First-principles data

Rb₄H₄TeSSe₂ (space group Cm, #8)
functional: optPBE-vdW
m_h* (harmonic average over directions): 0.929 mₑ

Ga2NP (space group P-4m2)
functional: CAM-B3LYP+SOC
calculated E_g: 4.09 eV

CaHSCl (space group P6₃mc, #186)
functional: optB88-vdW
calculated E_g: 4.04 eV

rock-salt aluminum nitride, (001) biaxial strain, ε_∥ = -3.6%, ε_⊥ = 0
functional: r2SCAN
nearest-neighbor distance averaged over all atoms: 1.946 Å
minimum first-shell distance around N: 1.946 Å
longest N–neighbour distance in the first coordination sphere: 2.019 Å